DFT results

formula & system & method & remark & result \\
\hline
free pair of neutral lithium and nitrogen atoms & lowest electronic state found, head-on collision, by centre-of-mass energy & scalar-relativistic ωB97M-V & not checked against measurements & distance of closest approach (at 1000 eV) 0.1459 Å; distance of closest approach (at 3000 eV) 0.0683 Å \\
5-atom Sn cluster on clean beta-phase Mo2N(001) & lowest form found, unreacted with the surface & r2SCAN+rVV10 & this method missed its lab check; the slab's magnetism may be an artefact & binding energy per atom against isolated adatoms (positive if bound) -0.13 eV; energy to detach one atom as an isolated adatom -0.08 eV; binding energy per atom against free atoms (positive if bound) 4.37 eV; energy to split into adsorbed clusters of 3 and 2 atoms 0.49 eV \\
gas-phase ion-pair formation e⁻ + SnCl4(NMe3) → SnCl4⁻ + NMe3⁺ + e⁻ & - & B2GP-PLYP-D3(BJ)//ωB97X-D3(BJ) & not checked against measurements & thermochemical threshold energy at 0 K 6.12 eV \\
gas-phase dissociation SiF2(NHtBu)⁻ → SiF(NHtBu) + F⁻ & - & ωB97M-V//ωB97X-D3(BJ) & not checked against measurements & dissociation energy at 0 K 2.89 eV \\